We ran HSE06 on a defect pair of Be on the Al site and Be on the Al site in zinc-blende aluminum arsenide (F-43m) and found that its E_bind (energy cost of separating the pair) for (Be_Al-Be_Al)^× from Be_Al′ + Be_Al′ + 2 h⁺ is 0.34 eV, its E_bind (energy cost of separating the pair) for (Be_Al-Be_Al)′ from Be_Al′ + Be_Al′ + h⁺ is 0.01 eV and its E_bind (energy cost of separating the pair) for (Be_Al-Be_Al)′′ from Be_Al′ + Be_Al′ is -0.40 eV.
When a defect pair of Si on the Hf site and Si on the Hf site in ferroelectric orthorhombic hafnium oxide is calculated with HSE06, the magnetic moment (q = +1) is 1 Bohr magnetons, the magnetic moment (q = 0) is 0 Bohr magnetons and the magnetic moment (q = -2) is 0 Bohr magnetons.
We ran r2SCAN on a dilute Mo solute in Sc3PtSi3 (Pnma) (remark: it replaces Sc) and found that its ΔH_sol at saturation is 0.68 eV and its volume change of the host lattice is -9.9 Å³ per solute atom.
When Dy on Pt's site in Mg2Pt3O8 (C2/m) (site 4h at 0 0.25 0.5) is calculated with DD-RSH-CAM (remark: further charges may be stable; 4f levels left out), the (0/−) acceptor level above the valence band is 0.95 eV and the (0/−) acceptor level below the conduction band is 3.18 eV.
When Ti on the Al site in Rh2O3(II)-type alumina is calculated with r2SCAN with HSE06 band edges, the full width at half maximum of the emission band at 300 K for hole capture at charge 0 is 0.75 eV.
When Ag on the Hg site in cinnabar (mercury sulfide) is calculated with HSE06, the PL FWHM (300 K, electron capture, initial charge 0) is 0.34 eV.
We ran r2SCAN with HSE06 band edges on Mg on the Sb site in antimony trioxide (Pccn) (remark: further charges may be stable) and found that its (0/−) acceptor level above the valence band is 0.38 eV and its (0/−) acceptor level below the conduction band is 2.81 eV.
We ran PBE0 on Al on Mg's site next to B on Mg's site in MgO (Fm-3m) (remark: Al_Mg–B_Mg can rearrange into a lower defect) and found that its E_bind (energy cost of separating the pair) for (Al_Mg-B_Mg)^•• from Al_Mg^• + B_Mg^• is -0.01 eV and its E_bind (energy cost of separating the pair) for (Al_Mg-B_Mg)^• from Al_Mg^• + B_Mg^× is 0.25 eV.
When Sc on Si's site in α-Si3N4 (P31c) (site 6c at 0.08 0.51 0, in the growth that favours it most) is calculated with r2SCAN with HSE06 band edges (remark: further charges may be stable), the formation energy E_f of the defect with charge +1 for a Fermi level at the top of the valence band is 2.99 eV, the formation energy E_f of the defect with charge -1 for a Fermi level at the top of the valence band is 4.78 eV and the formation energy E_f of the defect with charge -2 for a Fermi level at the top of the valence band is 11.01 eV.
When the (4 0 -1) surface of Nb2PdSe6 (C2/m) (top layer Se, then Se, Nb, Se and Pd) is calculated with r2SCAN+rVV10, the shift of the outer Se atoms toward the vacuum, relative to the slab midplane is -0.76 Å.
When the (001) surface of AgIn5Te8 (P-42m) (ending in half a plane of Ag over 2 Te) is calculated with r2SCAN+rVV10, the shift of the outer Ag atoms toward the vacuum, relative to the slab midplane is -1.28 Å.
We ran r2SCAN on a defect pair of C on the O site and Ge on the Zr site in monoclinic zirconia (remark: some electrons of C_O–Ge_Zr(-4) may be the host's own) and found that its metastable (3−/4−) transition level above the valence band is 3.99 eV.
We ran HSE06 on Au2F8Li (C2/m) and found that its computed monolayer bandgap Eg is 1.30 eV.
When Ti vacancy in ZnTi(BO3)2 (P21/c) is calculated with r2SCAN with HSE06 band edges, the number of unpaired spins in charge state +4 is 2, the number of unpaired spins in charge state +1 is 1, the number of unpaired spins in charge state 0 is 0.00, the number of unpaired spins in charge state -3 is 1 and the number of unpaired spins in charge state -4 is 0.00.
When Dy on the Cu site in CuRb2Se4Ta (Fddd) (at the chemical potential limit most favorable to the defect) is calculated with r2SCAN+rVV10 with HSE06 band edges, the formation energy with the Fermi level at midgap is 3.58 eV.
When the (01-12) surface of barium manganese niobate (P-3m1) (top layer a half layer of O, then BaNbO, from the bulk band edges) is calculated with r2SCAN+U, the E_vac − E_CBM is 2.36 eV.
When the (100) surface of Ti4P3 (I-43d) (ending in half a plane of P over 2 Ti) is calculated with r2SCAN, the vacuum work function is 4.16 eV.
We ran r2SCAN with HSE06 band edges on Fe on the Sn site in Ba2O6SnTi (Fm-3m) (remark: further charges may be stable) and found that its (−/2−) double acceptor level above the valence band is 3.02 eV and its (−/2−) double acceptor level below the conduction band is 1.47 eV.
We ran HSE06 on the (1 0 2) surface of Ag2AlInSe4 (I-4) (top layer Se, then Ag2InAlSe2, from the bulk band edges) and found that its E_vac − E_CBM is 4.62 eV.
We ran r2SCAN with HSE06 band edges on the O self-interstitial in calcio-olivine (dicalcium silicate) and found that its (+/0) donor level above the valence band is 0.98 eV, its (+/0) donor level below the conduction band is 4.95 eV, its (0/−) acceptor level above the valence band is 2.60 eV, its (0/−) acceptor level below the conduction band is 3.33 eV, its (−/2−) double acceptor level above the valence band is 3.36 eV and its (−/2−) double acceptor level below the conduction band is 2.57 eV.
We ran r2SCAN with HSE06 band edges on Sb on Si's site in MnAlSi (I4mm) (remark: further charges may be stable) and found that its full width at half maximum of the emission band at 300 K for hole capture at charge 0 is 0.24 eV.
When the (111) surface of B2 ScCu (Pm-3m) (ending in Cu over Sc) is calculated with r2SCAN, the vacuum work function is 3.51 eV.
When a neutral Mo vacancy in AlMo4S8 (F-43m) (Mo-rich) is calculated with r2SCAN, the unrelaxed defect formation energy is 3.53 eV and the net magnetic moment change Δμ is 0.0 Bohr magnetons.
When the (100) surface of Ti2Fe2RhIrAl2 (P-4m2) (ending in TiFeIrAl over TiFeRhAl, from the bulk band edges) is calculated with r2SCAN, the E_vac − E_CBM is 4.17 eV.